Formula	System	Method	Remark	Stable charge with the Fermi level at the VBM of monoclinic HfO2 [e]	Stable charge with the Fermi level at the CBM of monoclinic HfO2 [e]
O vacancy near the interface of the (001) face of monoclinic HfO2 on amorphous SiO2	2.5 Å into the monoclinic HfO2 from interface 1	HISS	one site in one model; shallow levels aren't counted	2	-2